* BaAg<sub>2</sub>C<sub>2</sub>O<sub>6</sub> [P-3], lattice fixed to that of PbAg<sub>2</sub>C<sub>2</sub>O<sub>6</sub>: DFT-r2SCAN (remark: doubtful) harmonic mean of the directional hole effective masses 2.719 m₀
* C4H10Cl2N10Zn [C2/c], at 12 GPa: rVV10 (remark: doubtful) harmonic mean of the directional hole effective masses 3.147 m₀
* LiScHf<sub>2</sub>O<sub>6</sub> [R3]: DFT-HSE06 (remark: doubtful) harmonic mean of the directional hole effective masses 2.091 m₀
* BaLaNO [R3m]: PBEsol+D3(BJ) harmonic mean of the directional hole effective masses 1.080 m₀
* CsKLaBiTe<sub>4</sub> [P2/m]: mBEEF (remark: doubtful) harmonic mean of the directional hole effective masses 0.658 m₀
* Li2MgCdN2 [R3m]: PBEsol+SOC harmonic mean of the directional hole effective masses 0.349 m₀
* NaAlSiS<sub>4</sub> [I-4]: vdW-DF-C09 harmonic mean of the directional hole effective masses 1.469 m₀
* Sb4S3Se3, sheet: DFT-PBEsol harmonic mean of the directional hole effective masses 0.350 m₀
* ZrSiC<sub>2</sub> [P6<sub>3</sub>mc]: DFT-PBEsol harmonic mean of the directional hole effective masses 0.743 m₀
* cesium hexachloroniobate(V) (CsNbCl<sub>6</sub>) [R-3m]: DFT-r2SCAN (remark: doubtful) harmonic mean of the directional hole effective masses 2.102 m₀
* cotunnite (lead chloride) [Pnma]: rev-vdW-DF2 harmonic mean of the directional hole effective masses 2.086 m₀
* Zr<sub>3</sub>TiO<sub>8</sub> [P-43m], under 5 GPa pressure: DFT-r2SCAN (remark: doubtful) harmonic mean of the directional hole effective masses 2.331 m₀
* SnZn4S3Se2 [Imm2]: DFT-r2SCAN harmonic mean of the directional hole effective masses 1.068 m₀
* CdZn<sub>3</sub>S<sub>3</sub>Te [R3m]: DFT (LDA) harmonic mean of the directional hole effective masses 0.307 m₀, modulus of rigidity (Hill average) 25.50 GPa, VRH Young's modulus 67.92 GPa, elastic stiffness constant C<sub>11</sub> 108.9 GPa, elastic stiffness constant C<sub>12</sub> 54.01 GPa
* SrMgBi<sub>4</sub>O<sub>8</sub> [Cm]: TASK (remark: doubtful) harmonic mean of the directional hole effective masses 1.593 m₀
* copper aluminum disulfide (CuAlS<sub>2</sub>) [R-3m]: PBEsol+U harmonic mean of the directional hole effective masses 0.645 m₀ [measured: CuAlS2 (I-42d): hole mass 1.1 m_e (single crystal, heavy holes, topmost valence band V1, from exciton translation mass 1.0-1.3, exciton reflectivity analysis)]